| formula | symmetry | functional | result |
|---|---|---|---|
| Cr₄InGaN₂ | #187 | DFT (r2SCAN) | quadrupole coupling size (Ga) 53.5 MHz; highest NQR line (Ga) 26.9 MHz; field gradient Vzz (N) 0.59 ×10²¹ V/m²; field gradient's asymmetry (N) 0.18; quadrupole coupling size (N) 0.291 MHz; highest NQR line (N) 0.231 MHz |
| SrZnOSe | #186 | DFT (r2SCAN) | mean Bader basin volume (Sr) 18.4 Å³; mean Bader basin volume (Zn) 13.8 Å³; mean Bader basin volume (O) 18.0 Å³; mean Bader basin volume (Se) 32.4 Å³ |